| Formula | Symmetry | System | Method | Remark | Defect formation energy [eV] |
|---|---|---|---|---|---|
| ScZr12Al3 | P4/mmm | neutral Al-site vacancy (site 2 of 2), 32-atom cell, from the pure elements | r²SCAN | - | 3.76 |
| Rb2ZnAsH | P21/m | neutral Rb-site vacancy (17-fold site), 30-atom cell, from the pure elements | MACE-MPA-0 (machine-learned potential) | - | 1.00 |
| Au5Ag6Sn | Immm | neutral Au-site vacancy (site 2 of 3), 36-atom cell, from the pure elements | r²SCAN+SOC | doubtful: it includes the strain energy of another functional's geometry | 0.88 |
| Ga7P4As2Sb | Cm | neutral P vacancy (site 2 of 4), 42-atom cell, from the pure elements | r²SCAN | - | 2.32 |
| Ag2In | Pnma | neutral C at an interstitial site, 24-atom cell, Ag-rich | BEEF-vdW | doubtful: it includes the strain energy of another functional's geometry | 3.90 |
| La5Ga4Al | P4/mmm | neutral Ga-on-Al antisite, 40-atom cell, from the pure elements | HSE06 | doubtful: it includes the strain energy of another functional's geometry | -0.38 |
| Ti3Nb3Al10 | Cmmm | neutral Ti-on-Al antisite (next to 8 Al and 4 Nb), 32-atom cell, from the pure elements | MACE-MPA-0 (machine-learned potential) | - | 0.02 |
| Sr2Cu4GeAs3 | P-4m2 | neutral Ge-on-As antisite (5-fold site), 30-atom cell, from the pure elements | r²SCAN+SOC | doubtful: it includes the strain energy of another functional's geometry | 0.95 |
| VWN2 | P3m1 | neutral W-site vacancy (site 3 of 3), 48-atom cell, from the pure elements | HSE06 | doubtful: it includes the strain energy of another functional's geometry | -1.60 |
| Mg7TiH16 | Fm-3m | neutral Mg self-interstitial, 24-atom cell, from the pure elements | r²SCAN | - | 3.34 |
| TiWMoAl | F-43m | neutral W-site vacancy, 32-atom cell, from the pure elements | PBEsol | - | 1.75 |
| MoPd2 | I4/mmm | neutral Pd-site vacancy, 27-atom cell, Pd-rich | HSE06 | doubtful: it includes the strain energy of another functional's geometry | 2.33 |
| YCuIn5 | P4/mmm | neutral In-on-Y antisite, 28-atom cell, from the pure elements | PET-MAD-S 1.6 (machine-learned potential) | - | 2.44 |
| Sr3NiAg | P-1 | neutral Ag self-interstitial, 30-atom cell, from the pure elements | r²SCAN+rVV10 | - | 0.22 |
| Nb3CN2 | Immm | neutral C-on-N antisite, 30-atom cell, from the pure elements | WC | doubtful: it includes the strain energy of another functional's geometry | 1.36 |
| Co3NiP4 | Pm | neutral P vacancy (next to 4 Co and 2 Ni), 32-atom cell, from the pure elements | SOGGA | doubtful: it includes the strain energy of another functional's geometry | 1.36 |